Simulation summary

In5GaAl2As8 [Pm], neutral In interstitial, 32-atom cell, from the pure elements by SG4 (remark: doubtful) → E_form 1.78 eV